Simulation summary

compound; symmetry; case; theory; calculated lowest direct bandgap [eV]
platinum tin selenide PtSnSe3; C2/m; +5.4% shear deformation between [100] and [010]; rev-vdW-DF2; 0.639